First-principles data

Ba3Ag4Cd4 (space group Immm), (110) surface / DFT-r2SCAN / surface energy 0.6 J/m^2